First-principles data

Calculations on the (211) surface plane of YB$_{4}$ (yttrium tetraboride) (P4/mbm) with r²SCAN yield a work function of 4.28 eV. In experiments on YB4 (phase not stated), the work function is 3.45 eV (1890 K, effective work function, approximate, thermionic emission).

With r²SCAN, we obtain for GaN$_{2}$Ti$_{4}$ (10$\bar{1}$1) (P6$_{3}$/mmc) a work function of 3.76 eV.

Calculations on Pt$_{4}$Rh$_{5}$ (301) (I4/mmm) with r²SCAN yield a work function of 5.33 eV.

With r²SCAN, we obtain for Ca$_{2}$LaNSn (101) (P4/mmm) a work function of 1.87 eV.

With r²SCAN, we obtain for Ge$_{2}$Nb$_{3}$ (111) (P4/mbm) a work function of 4.49 eV.

With r2SCAN+rVV10, we obtain for B$_{2}$KPt$_{6}$Tl (0001) (P6/mmm) a work function of 4.65 eV.

Calculations on anti-CdI2-type dititanium monoxide (01$\bar{1}$2) with PBEsol yield a work function of 3.61 eV.

Calculations on the (10-10) surface of Zr5CuIn3 (P-62m) with PBEsol yield a work function of 4.48 eV.

With r²SCAN, we obtain for CN$_{2}$Ti$_{6}$ (210) (P4$_{2}$/mnm) a work function of 3.86 eV.

With PBEsol, we obtain for GeSi$_{2}$V$_{5}$ (100) (I4/mcm) a work function of 4.20 eV.

Calculations on the (0001) surface of FeCo3Ni3 (P63/m) with r²SCAN yield a work function of 4.95 eV.

With r2SCAN+rVV10, we obtain for Sc$_{6}$Se$_{5}$ (131) (C2/m) a work function of 3.17 eV.